Simulation summary

| Compound | Space group | System | Method | Average volume per atom [Å3/atom] |
|---|---|---|---|---|
| BaRhGe3 | I4mm, No. 107 | - | DFT-r2SCAN | 21.2 |
| TaZrC2 | P-6, No. 174 | - | DFT-r2SCAN | 13.5 |
| FrCsIn2S4 | C2, No. 5 | - | DFT-PBEsol | 34.6 |
| ZrGeSb | P4/nmm | +1% uniaxial strain along [001] | SevenNet-l3i5 (machine-learned potential) | 21.5 |